Simulation summary

| formula | space group | system | lab value | theory | remark | result |
|---|---|---|---|---|---|---|
| Sn$_{2}$PbSi$_{5}$ | P$\bar{4}$2m, No. 111 | - | - | HSE06 | - | mean atomic volume 25.6 Å3/atom |
| TaRuIrAl | Pmmm | - | - | HISS+SOC | - | calculated band gap 0.00 eV |
| AgInI$_{4}$ | I$\bar{4}$, No. 82 | - | - | SCAN+rVV10 | - | mean atomic volume 40.2 Å3/atom |
| cubic barium zirconium oxide | - | - | a = 4.17 Å (perovskite), density 6.23 g/cm³ (cubic perovskite, theoretical density) | r2SCAN | - | lattice parameter along the a axis 4.205 Å; crystallographic density D$_{x}$ 6.176 g/cm³; ⟨d$_{NN}$⟩ 2.277 Å; shortest O–X distance (X in the first shell) 2.103 Å; longest center-to-vertex distance in the O coordination polyhedron 2.103 Å |
| MgCoGe | P4/nmm, No. 129 | (001) plane strained biaxially by -0.75% | - | PBEsol | - | calculated band gap 0.00 eV |
| AgAuO$_{2}$ | Pmmm, No. 47 | - | - | PET-OMAD-S (machine-learned potential) | - | minimum optical phonon frequency ω$_{min}$ at the Γ point (imaginary modes negative) -28.41 cm⁻¹ |
| LiRbHgTe | F-43m | - | - | HSE06 | - | mean atomic volume 32.7 Å3/atom |
| H$_{4}$GeNCl$_{3}$ | R3, No. 146 | at p = 2 GPa | - | HSE06+D3 | - | minimum optical phonon frequency ω$_{min}$ at the Γ point (imaginary modes negative) 62.68 cm⁻¹ |
| Zn$_{5}$Ge | C2/m, No. 12 | - | - | optB88-vdW | doubtful: it includes the strain energy of another functional's geometry | E$_{form}$ 0.11 eV atom⁻¹ |
| CsO$_{4}$Br | F$\bar{4}$3m, No. 216 | - | - | HSE06 | - | calculated band gap 5.72 eV |
| PbSnSTe | P2/m, No. 10 | - | - | HSE12 | - | calculated band gap 0.22 eV |
| silver aluminum ditelluride | I$\bar{4}$2d, No. 122 | +0.8% uniaxial strain parallel to [110] | unstrained AgAlTe2 (chalcopyrite, I-42d): band gap 2.27 eV (direct) | Hartree-Fock | - | calculated minimum direct energy gap 7.941 eV |
| Gd4O4SeS | C2/m | - | - | r2SCAN | - | Hill-averaged Poisson ratio 0.269; longitudinal sound speed in the polycrystalline material 5.167 km/s; transverse elastic wave velocity in the polycrystal 2.903 km/s; Debye characteristic temperature from elastic data 369.6 K |
| InGa5P6 | R3 | - | - | mBJ | - | directional harmonic mean hole mass ⟨1/m$_{h}$*⟩⁻¹ 0.347 m₀ |
| Mg$_{3}$Zn$_{2}$S$_{4}$Te | P1, No. 1 | - | - | AM05 | - | mean atomic volume 23.0 Å3/atom |
| Ba2AlTaO6 | Fm-3m | at 2 GPa | - | HSE06 | - | calculated band gap 5.19 eV |
| PdAuIn2 | Immm | - | - | optPBE-vdW | - | electronic density of states near the Fermi level (within about 0.4 eV) 0.313 states/eV per atom |
| Ge$_{4}$MgSSe$_{4}$ | R3m, No. 160 | - | - | r2SCAN | - | directional harmonic mean hole mass ⟨1/m$_{h}$*⟩⁻¹ 0.453 m₀; stiffness matrix element C11 70.33 GPa; stiffness matrix element C12 56.53 GPa; stiffness matrix element C13 13.07 GPa; stiffness matrix element C33 23.61 GPa |
| BaAgBiSe$_{3}$ | P2$_{1}$/m, No. 11 | - | - | MACE-MPA-0+D3(BJ) (machine-learned potential) | - | E$_{form}$ -0.92 eV atom⁻¹ |
| Ga3AlSb4 | P-43m | - | - | r2SCAN | - | calculated minimum direct energy gap 0.664 eV |
| MgScGa | P6$_{3}$/mmc, No. 194 | - | - | r2SCAN | - | mean atomic volume 19.2 Å3/atom |
| ScPt$_{2}$Ga | P6$_{3}$/mmc, No. 194 | - | - | HSE06 | - | calculated band gap 0.00 eV |
| K$_{6}$B$_{2}$As$_{3}$P | P1, No. 1 | - | - | r2SCAN | - | low-frequency dielectric constant 8.7 |
| ordered Ge$_{0.25}$Si$_{0.75}$ | Cmme, No. 67 | - | - | GFN1-xTB (tight binding) | - | mean atomic volume 23.6 Å3/atom |